Q: What does MACE-MPA-0 (machine-learned potential) give for Te substituting for I in a sheet of YCI (1 in 8)?
A: The energy of substitution is 0.97 eV.